DFT results

Task: estimate the r²SCAN+rVV10 result for the reaction O-H* + O-AlMeCl* → (O)2AlCl* + CH4 (later ligand exchange; following O-H* + AlMe2Cl → O-AlMeCl* + CH4; the grafted Al is bonded to one O and one OH of the surface) on a-InGaZnO4 surface, OH coverage 6.9 nm⁻² (A = 1.16 nm² per surface cell) (remark: one patch of a glass that a learned potential made).
Answer: ΔZPE‡ -0.12 eV and change in zero-point energy on reaction to the separated products -0.05 eV

Task: estimate the HSE06 result for Hf on Si's site next to a vacancy of O in alpha-quartz SiO2 (space group P3221) (charge -1, spin 1/2, about C1 symmetry, nucleus: O with 2 Si at 1.60 to 1.62 Å, 3.58 Å from the atom with the most spin) (remark: a lower, rearranged state exists).
Answer: isotropic hyperfine parameter a for ¹⁷O -12.1 MHz, A_dip(¹⁷O) (A∥ = A_iso + 2A_dip) -1.05 MHz, e²qQ/h for ¹⁷O -5.47 MHz, asymmetry parameter of the electric-field-gradient (EFG) tensor 0.10, net spin within the atom's Voronoi cell 0.032 electrons and s contribution to the site's PAW-sphere spin magnetisation 0.001 electrons

Task: estimate the r2SCAN result for an In atom (bonded to 6 O at 2.09 to 2.45 Å) in a-InGaZnO (In:Ga:Zn = 2:1:1) (non-defective cell, melt-quench realization 5) (remark: such values missed their lab check, which had only other elements; a learned potential made the glass).
Answer: ¹¹⁵In C_Q -185 MHz and EFG tensor asymmetry 0.75

Task: estimate the BEEF-vdW on rescaled rev-vdW-DF2 geometries result for carbon in-diffusion at Rh(111) (from the most stable adsorbed state of C to its most stable absorbed state at depth ≤ 2.15 Å, at 1.8 atoms/nm²).
Answer: overall activation barrier Ea (not ZPE-corrected) 0.96 eV

Task: estimate the PBEsol ΔSCF on r²SCAN+rVV10 geometries result for a Si atom (bonded to N and 3 C) of intact adsorbed SiMe3(NMe2) on Ru(0001) slab with an ordered (2×2) overlayer of O adatoms in threefold hcp positions (¼ monolayer) (surface concentration Γ = 0.99 nm⁻²) (remark: its lab check passed, but had no case like this; the hole is probably overscreened in this small cell).
Answer: EB(Si 2p3/2) (EF = 0, calibrated to one experimental line) 100.60 eV

Q: What does HSE06 give for a stack of monoclinic HfO2(010) between TiN(001) electrodes with 3.7 more O per nm² (interface (1)) (remark: one small model of the interface; this method failed its lab check)?
A: The metal–dielectric conduction band offset (CBO) relative to EF is 1.96 eV.

Task: estimate the HSE06 result for Cu_Ti in anatase TiO2 (space group I41/amd) (charge -2, spin 1/2, about C2v symmetry, nucleus: O with 2 Ti at 1.85 to 1.92 Å and 1 Cu at 1.98 Å, 1.98 Å from the atom with the most spin, mean of 2 alike).
Answer: integrated p spin density inside the atomic PAW sphere 0.030 electrons

Task: estimate the r²SCAN+rVV10 result for HfCl4 adsorbed on a full inhibitor layer of butylphosphonic acid (bound by BuPO3H2 + OH* → PC4H10O3* + H2O; 4.5 per nm²) on hydroxylated m-ZrO2(-111) surface (4.5 bridging OH/nm²) (A = 1.33 nm² per cell) (remark: the reference layer relaxed to a lower form).
Answer: minimum interatomic distance between Hf of the adsorbed molecule and O of the inhibitor layer 2.09 Å, Δz of the precursor's Hf from the undisturbed layer's top heavy atom, positive above it -1.4 Å and net QTAIM (Bader) charge of the adsorbed species -0.10 e

Task: estimate the r2SCAN result for an O atom (bonded to 3 Ga; 2.66 Å from the defect) at an O vacancy (charge 0; the missing O was bonded to 3 Ga; nearest metals Ga at 1.3 Å, Ga at 1.7 Å, Ga at 2.4 Å, Ga at 3.3 Å and Ga at 3.7 Å) in a-Ga2O3 (remark: not checked against measurements; a learned potential made the glass; with the core hole its sign may differ).
Answer: initial-state ΔBE(O 1s) vs. the O mean in the defect-free film 0.35 eV and O 1s BE shift (initial state only, same atom, defective minus pristine) 0.09 eV

Task: estimate the harmonic transition-state theory on RPBE//rev-vdW-DF2 result for the elementary step CH2C(CH2)NH* + * → CH2C(CH2)N* + H* on NiSi2(111) with Si termination.
Answer: log10 k_fwd (s⁻¹) at 200 °C -0.4, log10 k_fwd (s⁻¹) at 300 °C 2.0, log10 k_fwd (s⁻¹) at 400 °C 3.7 and common logarithm of the rate constant of the back reaction in s⁻¹ per site, at 300 °C and unit coverages 4.4

Q: What does r²SCAN with HSE06 band edges give for Ar_i in α-Al2O3 (remark: the carriers may be the host's own; a lower state may be missing; a further charge may be stable)?
A: The maximum stable charge state, q_max is 3 e.

Task: estimate the ωB97X-D3(BJ) result for gaseous TiF(NH2) (name: amidofluorotitanium).
Answer: Ti–F interatomic distance 1.817 Å, Ti–N interatomic distance 1.918 Å and F–Ti–N angle 136 °

Task: estimate the r²SCAN+rVV10//rev-vdW-DF2 result for Al(CH3)I2(ads) → AlI2(ads) + CH3(ads) on Mo(321) (remark: the same calculation in rev-vdW-DF2 missed its lab check; only an estimate, as no saddle converged; a reactant or product has no intact minimum).
Answer: transition-state energy relative to the gas-phase reactant -3.04 eV

Q: What does rev-vdW-DF2 give for an antiparallel bilayer of boron phosphide on WS2 in AbA Ac stacking (stacking notation starts at the bottom, capitals mark anions, common in-plane lattice imposed on the layers) (remark: not checked against measurements; sensitive to the choice of valence shells)?
A: The energy relative to AbA Ba stacking is 25.33 meV per unit cell and the interlayer spacing d (between the facing atomic planes) is 3.675 Å.

Q: What does r2SCAN give for an As vacancy near where Al2O3 meets the cation-terminated (001) face of In0.5Ga0.5As (at a depth of 4.8 Å in In0.5Ga0.5As from interface 2 with Al2O3, bottom In0.5Ga0.5As(001) face with cation termination, site with bonds to 2 Ga and 2 In) (remark: one site in one model; the same calculation in HSE06 missed its lab check)?
A: The U_eff (q = +2) is -0.57 eV, the U_eff (q = +1) is 1.15 eV and the U_eff (q = 0) is -0.19 eV.

Task: estimate the r2SCAN result for an H atom (neighbours Ga at 1.65 Å (which has 3 O), Zn at 1.74 Å (3 O); nearest O at 2.67 and 2.72 Å) at an O vacancy holding one H (charge -1; as H on metal; the missing O was bonded to 1 Ga and 2 Zn; nearest metals Ga at 1.9 Å, Zn at 2.0 Å, Zn at 2.5 Å, Zn at 3.5 Å and Zn at 3.6 Å) in amorphous In-Ga-Zn oxide (In:Ga:Zn = 1:1:4) (remark: such values missed their lab check, which had only other elements; a learned potential made the glass; metals trap two of the electrons, and in HSE06 such forms are almost never as stable as charge +1; includes a lasting rearrangement of the glass).
Answer: electric quadrupole coupling constant C_Q of the ²H nucleus 0.060 MHz and EFG tensor asymmetry 0.53

Q: What does r²SCAN on r²SCAN+rVV10 geometries give for a Cl atom (in ClH2Si; bonded to Si) of the adsorbed product of the step N-H* + SiH2Cl2 → N-SiH2Cl* + HCl on β-Si3N4(0001) surface with 6.0 NH2 and 6.0 NH groups per nm² (surface concentration Γ = 0.67 nm⁻²) (remark: the product may have lower forms)?
A: The atoms-in-molecules (AIM) charge on Cl in the ground state is -0.79 e, the net Bader charge of the core-ionized chlorine atom, core-hole charge included is 0.01 e and the number of electrons gained by the adsorbate on core-hole formation from Bader analysis, which overestimates the charge transfer is 0.16.

Q: What does ωB97M-V//ωB97X-D3(BJ) give for the gas-phase dissociation TiCpBr3 → TiBr3 + Cp (remark: not checked against measurements)?
A: The bond cleavage energy at 0 K is 2.99 eV.

Task: estimate the HSE06+rVV10 on r²SCAN+rVV10 geometries result for an isolated Sb atom on suspended single-layer h-BN containing a hexavacancy whose 6 edge atoms are each passivated by one H (remark: the same calculation in r2SCAN+rVV10 missed its lab check; a lower state that displaces an atom of the sheet isn't counted).
Answer: binding strength at the deepest site, measured from the isolated atom (positive if bound) 0.20 eV and ΔE at the most stable site, relative to an adatom on the defect-free sheet -0.03 eV

Task: estimate the r²SCAN on r²SCAN+rVV10 geometries result for an M-phase (P21/c) HfO2 (111) film with 5 layers of metal ions and vacuum on both sides (double-sided H2O adsorption, 6 per side per 49 Å² cell) (remark: not checked against measurements; some molecules are loosely bound and turn easily; sensitive to the arrangement of H).
Answer: absolute difference in E_vac between the top and bottom surfaces 0.01 eV

Q: What does r2SCAN give for an O atom (neighbours Ga at 1.88 Å (which has 4 O), Ga at 1.90 Å (4 O), In at 2.09 Å (5 O); 2.52 Å from the defect) at interstitial H (charge -1; as H on metal; nearest metals Ga at 1.6 Å, In at 1.9 Å, Ga at 2.7 Å, In at 2.9 Å and Ga at 3.0 Å) in amorphous indium gallium oxide with an atomic In:Ga ratio of 1:1 (remark: such values missed their lab check; a learned potential made the glass; usually not the lowest form at this charge)?
A: The ¹⁷O C_Q is 5.85 MHz and the EFG tensor asymmetry is 0.20.

Task: estimate the CCSD(T)//ωB97X-D3(BJ) result for the gas-phase dissociative ionization e⁻ + ZnH(vinyl) → ZnH⁺ + C2H3 + 2 e⁻ (remark: not checked against measurements).
Answer: thermochemical threshold Eth(0 K) 11.40 eV

Q: What does r2SCAN give for Cu self-diffusion along the coincidence interface of Cu(111) with Al-terminated wurtzite AlN(0001) (matched at 13:9 surface cells, rotated by 13.9°, AlN strained by -2.2% and -2.2%) (remark: this method missed its lab check; an idealized interface)?
A: The Q ∥ [-101] (incl. any defect formation) is 1.82 eV, the Q ∥ [1-21] (incl. any defect formation) is 1.82 eV and the activation energy in the easiest direction minus the bulk value is -0.14 eV.

Task: estimate the r2SCAN result for an O atom (bonded to 2 In and 2 Zn; 2.97 Å from the defect) at an O vacancy (charge 0; the missing O was bonded to 1 In, 1 Ga and 1 Zn; nearest metals Ga at 1.5 Å, Zn at 1.6 Å, In at 2.2 Å, Zn at 3.3 Å and Zn at 3.4 Å) in amorphous In-Ga-Zn oxide (In:Ga:Zn = 2:1:2) (remark: such values missed their lab check; a learned potential made the glass).
Answer: ¹⁷O C_Q 2.93 MHz and EFG tensor asymmetry 0.84